Calculated properties

1. NpI3 (space group Cmcm): r²SCAN+rVV10 total magnetic moment per atom 0.0 μ_B/atom
2. GdBi2O4Br (space group P4/mmm, tetragonal): r2SCAN total magnetic moment per atom 0.0 μ_B/atom
3. NiCrTiS4 (space group Imma): r2SCAN total magnetic moment per atom 0.3 μ_B/atom
4. LaCoN3 (space group P-1, triclinic): r2SCAN total magnetic moment per atom 0.0 μ_B/atom
5. SrVTeO6 (space group P312, trigonal): r2SCAN total magnetic moment per atom 0.0 μ_B/atom
6. CdRhF6 (space group R-3): r2SCAN total magnetic moment per atom 0.1 μ_B/atom
7. BaSr2RuO5 (space group Immm, orthorhombic): r2SCAN total magnetic moment per atom 0.0 μ_B/atom
8. Ba3NbF10 (space group Cmcm): r2SCAN total magnetic moment per atom 0.1 μ_B/atom